Crystal	Space group	Theory	Remark	Result	measured
iodosyl trifluoride (IOF3)	P212121, No. 19	HSE06	-	electronic dielectric constant 2.86; refractive index (RI) 1.69; double refraction 0.084; sub-bandgap reflectance 0.066; clamped-ion polarisability 6.76 Å³ per formula unit	-
Ba2GaHP4O14	P-1, No. 2	r2SCAN	has imaginary modes	electronic dielectric constant 2.79; refractive index (RI) 1.67; double refraction 0.042; sub-bandgap reflectance 0.063; clamped-ion polarisability 24.8 Å³ per formula unit; highest polar longitudinal optical phonon frequency 1456 cm⁻¹	-
ZrTiF6	R-3m, No. 166	HSE06	-	electronic dielectric constant 2.43; refractive index (RI) 1.56; double refraction 0.015; sub-bandgap reflectance 0.048; clamped-ion polarisability 10.9 Å³ per formula unit	-
ZnSn2O5	Cmcm, No. 63	r2SCAN	-	electronic dielectric constant 3.86; ε_ionic 9.04; refractive index (RI) 1.96; double refraction 0.047; sub-bandgap reflectance 0.106; clamped-ion polarisability 12.2 Å³ per formula unit	-
AlGeTe3	P-31m	r2SCAN and r2SCAN+rVV10	-	electronic dielectric constant 10.5; ε_ionic 3.64; refractive index (RI) 3.24; double refraction 0.984; sub-bandgap reflectance 0.279; clamped-ion polarisability 27.1 Å³ per formula unit	-
triclinic bismuth niobate	-	r2SCAN	-	electronic dielectric constant 5.74; ε_ionic 39.9; refractive index (RI) 2.40; double refraction 0.120; sub-bandgap reflectance 0.169; clamped-ion polarisability 12.1 Å³ per formula unit	-
Al3AsTe3	Cm, No. 8	r2SCAN and r2SCAN+rVV10	-	electronic dielectric constant 7.77; ε_ionic 2.25; refractive index (RI) 2.79; double refraction 0.053; sub-bandgap reflectance 0.223; clamped-ion polarisability 33.2 Å³ per formula unit	-
Sr2DyRuO6	P21/c	r2SCAN and HSE06	-	electronic dielectric constant 4.82; ε_ionic 17.1; refractive index (RI) 2.19; double refraction 0.017; sub-bandgap reflectance 0.140; clamped-ion polarisability 18.3 Å³ per formula unit	-
CaMnB2O5	P21/c	HSE06	-	electronic dielectric constant 2.96; refractive index (RI) 1.72; double refraction 0.048; sub-bandgap reflectance 0.070; clamped-ion polarisability 9.23 Å³ per formula unit	-
zinc metasilicate (ZnSiO3)	Ibam, No. 72	HSE06	-	electronic dielectric constant 2.70; refractive index (RI) 1.64; double refraction 0.080; sub-bandgap reflectance 0.059; clamped-ion polarisability 5.33 Å³ per formula unit	ZnSiO3 (amorphous): refractive index = 1.65 (at 589 nm)
Be2SnSiAs4	I-4, No. 82	r2SCAN	-	electronic dielectric constant 10.6; ε_ionic 1.47; refractive index (RI) 3.25; double refraction 0.063; sub-bandgap reflectance 0.281; clamped-ion polarisability 29.9 Å³ per formula unit	-
BaCo2(PO4)2	R-3, No. 148	r2SCAN+U and HSE06	-	electronic dielectric constant 3.07; ε_ionic 6.41; refractive index (RI) 1.75; double refraction 0.038; sub-bandgap reflectance 0.075; clamped-ion polarisability 15.5 Å³ per formula unit	-
thortveitite-type Mn2P2O7	C2/m	HSE06	-	electronic dielectric constant 2.90; refractive index (RI) 1.70; double refraction 0.026; sub-bandgap reflectance 0.068; clamped-ion polarisability 11.7 Å³ per formula unit	refractive index = 1.695 (at 589 nm)
laurionite-type barium hydroxychloride	-	r2SCAN	-	electronic dielectric constant 3.10; ε_ionic 9.01; refractive index (RI) 1.76; double refraction 0.016; sub-bandgap reflectance 0.076; clamped-ion polarisability 7.15 Å³ per formula unit	-
Rb2Be2Si2O7	Pnn2	r2SCAN	-	electronic dielectric constant 2.40; ε_ionic 3.46; refractive index (RI) 1.55; double refraction 0.016; sub-bandgap reflectance 0.046; clamped-ion polarisability 14.5 Å³ per formula unit	-
β-FeMoO4	C2/m	r2SCAN+U and PBEsol+U	has imaginary modes	electronic dielectric constant 4.39; refractive index (RI) 2.10; double refraction 0.107; sub-bandgap reflectance 0.125; clamped-ion polarisability 10.5 Å³ per formula unit; highest polar longitudinal optical phonon frequency 985 cm⁻¹	-
LaYTi2O6	Pmc21, No. 26	HSE06	-	electronic dielectric constant 4.98; refractive index (RI) 2.23; double refraction 0.056; sub-bandgap reflectance 0.145; clamped-ion polarisability 16.5 Å³ per formula unit	-
FeZr2S4	Cm, No. 8	HSE06	-	electronic dielectric constant 16.6; refractive index (RI) 4.07; double refraction 1.791; sub-bandgap reflectance 0.367; clamped-ion polarisability 27.9 Å³ per formula unit	-
Ga5O7(OH)	P63mc, No. 186	r2SCAN	-	electronic dielectric constant 3.78; ε_ionic 7.69; refractive index (RI) 1.94; double refraction 0.050; sub-bandgap reflectance 0.103; clamped-ion polarisability 15.3 Å³ per formula unit	-
barium aluminate (BaAl2O4)	P212121, No. 19	r2SCAN	-	electronic dielectric constant 2.86; refractive index (RI) 1.69; double refraction 0.006; sub-bandgap reflectance 0.066; clamped-ion polarisability 9.52 Å³ per formula unit; highest polar longitudinal optical phonon frequency 955 cm⁻¹	BaAl2O4 (P63): refractive index = 1.683 (at 589 nm)
strontium thiogallate (SrGa2S4)	Fddd, No. 70	HSE06	-	electronic dielectric constant 4.69; refractive index (RI) 2.16; double refraction 0.206; sub-bandgap reflectance 0.135; clamped-ion polarisability 21.8 Å³ per formula unit	-
AgInW2O8	P2/c	r2SCAN	-	electronic dielectric constant 4.98; ε_ionic 8.76; refractive index (RI) 2.23; double refraction 0.135; sub-bandgap reflectance 0.145; clamped-ion polarisability 20.6 Å³ per formula unit	-
KMnP	P4/nmm, No. 129	r2SCAN+rVV10 and HSE06	-	electronic dielectric constant 6.37; ε_ionic 3.06; refractive index (RI) 2.52; double refraction 0.438; sub-bandgap reflectance 0.187; clamped-ion polarisability 10.2 Å³ per formula unit	-
beta-niobium oxynitride	-	HSE06	-	electronic dielectric constant 8.40; refractive index (RI) 2.90; double refraction 0.286; sub-bandgap reflectance 0.237; clamped-ion polarisability 5.46 Å³ per formula unit	-